Calculated properties

r2SCAN+rVV10 predicts that a top Hf atom (originally bonded to 4 O and 3 Cl) carrying 1 dmpe (dmpe = 1,2-bis(dimethylphosphino)ethane) on chlorinated (-111) facet of m-HfO2 carrying 9.2 Cl per square nanometre (surface area of 1.31 nm² per cell) (remark: includes the strain of a crowded layer) has a Bader charge of the Hf atom of 2.36 e, a total Bader charge of the ligands of 0.37 e, an outward displacement of the Hf atom of 3.87 Å, a length of the Hf atom's shortest bond to the surface of 2.50 Å and a number of the Hf atom's remaining bonds to the surface of 3.